DFT results

When BaLa₃Ti₄O₁₂ (barium lanthanum titanium oxide) in P1, No. 1 is calculated with r2SCAN+U, the opposite-spin valence band edge below the VBM is 3.09 eV and the energy of the other spin channel's band edge above the conduction band minimum is 0.06 eV.
When Mn₂FeO₄ (manganese iron oxide) in C2/c, No. 15 is calculated with r2SCAN+U, the opposite-spin valence band edge below the VBM is 0.97 eV and the energy of the other spin channel's band edge above the conduction band minimum is 1.74 eV.
We ran r2SCAN+U on K₆FeF₁₂ (potassium iron fluoride) in R3̄, No. 148 and found that its opposite-spin valence band edge below the VBM is 0.84 eV and its energy of the other spin channel's band edge above the conduction band minimum is 3.43 eV.
We ran r2SCAN+U+rVV10 on Cs₂Cu₃PuCl₁₂ (cesium copper plutonium chloride) in C2/m, No. 12 and found that its opposite-spin valence band edge below the VBM is 0.09 eV and its energy of the other spin channel's band edge above the conduction band minimum is 0.51 eV.
We ran r2SCAN+rVV10 on At₂Br₄Cs₂Nb in I4/mmm, No. 139 and found that its opposite-spin valence band edge below the VBM is 1.06 eV and its energy of the other spin channel's band edge above the conduction band minimum is 0.49 eV.
We ran r2SCAN meta-GGA on PdPt₂F₉ (palladium platinum fluoride) in C2, No. 5 and found that its opposite-spin valence band edge below the VBM is 0.68 eV and its energy of the other spin channel's band edge above the conduction band minimum is 0.14 eV.
We ran r2SCAN+rVV10 on Ag₂U₃S₈ (silver uranium sulfide) in C2/m, No. 12 and found that its opposite-spin valence band edge below the VBM is 0.41 eV and its energy of the other spin channel's band edge above the conduction band minimum is 0.22 eV.
We ran r2SCAN+rVV10 on Na2Ce2US6 in C2/m and found that its opposite-spin valence band edge below the VBM is 2.06 eV and its energy of the other spin channel's band edge above the conduction band minimum is 0.80 eV.
We ran r2SCAN+rVV10 on BaUS3 in Pnma and found that its opposite-spin valence band edge below the VBM is 1.59 eV and its energy of the other spin channel's band edge above the conduction band minimum is 1.05 eV.
When CeCu₂O₂Se₂Y in P4mm, No. 99 is calculated with r2SCAN meta-GGA, the opposite-spin valence band edge below the VBM is 1.02 eV and the energy of the other spin channel's band edge above the conduction band minimum is 0.37 eV.
We ran r2SCAN meta-GGA on KCu2(SO4)2(OH)2 in C2/m and found that its opposite-spin valence band edge below the VBM is 0.12 eV and its energy of the other spin channel's band edge above the conduction band minimum is 0.10 eV.
When C12H7CeN2O7 in Cc is calculated with r2SCAN+rVV10, the opposite-spin valence band edge below the VBM is 2.13 eV and the energy of the other spin channel's band edge above the conduction band minimum is 0.04 eV.
We ran r2SCAN+rVV10 on Rb₂CdNp₃S₈ (rubidium cadmium neptunium sulfide) in Cm, No. 8 and found that its opposite-spin valence band edge below the VBM is 0.66 eV and its energy of the other spin channel's band edge above the conduction band minimum is 0.81 eV.
We ran r2SCAN meta-GGA on CeCu₂LaO₂Te₂ in Pm, No. 6 and found that its opposite-spin valence band edge below the VBM is 0.46 eV and its energy of the other spin channel's band edge above the conduction band minimum is 0.43 eV.